Simulation summary

Pd6CuAs (I4/mmm), (100) surface, 8.1 Å film
functional: r²SCAN
E_surf: 1.39 J m-2

CaCu2Al2 (P4/nmm), (100)-oriented surface, 4.1 Å thick layer
functional: DFT-LDA
remark: doubtful: it includes the strain energy of another functional's geometry
E_surf: 1.23 J m-2

Zr2Rh2Ag (P4/mbm), (100)-oriented surface, 7.5 Å thick layer
functional: SCAN+rVV10
remark: doubtful: it includes the strain energy of another functional's geometry
E_surf: 2.18 J m-2

Ti (P6/mmm), (10-11)-oriented surface, 15.9 Å thick layer
functional: SevenNet-l3i5 (machine-learned potential)
E_surf: 0.92 J m-2
experimental value: Ti (phase not stated): mean surface energy 1.69 J/m² (at the melting point)

Sr2CdO3 (Immm), (010)-oriented surface, 10.1 Å thick layer
functional: r²SCAN
E_surf: 0.61 J m-2

TaAl (I4_1/amd), (100)-oriented surface, 9.8 Å thick layer
functional: HSE03
remark: doubtful: it includes the strain energy of another functional's geometry
E_surf: 2.32 J m-2

Ca3Zn2Ga (P-3m1), (11-20)-oriented surface, 7.7 Å thick layer
functional: BEEF-vdW
remark: doubtful: it includes the strain energy of another functional's geometry
E_surf: 0.72 J m-2

TaCo6Al5 (Cmmm), (010) surface, 6.1 Å film
functional: GGA-PBEsol
E_surf: 2.18 J m-2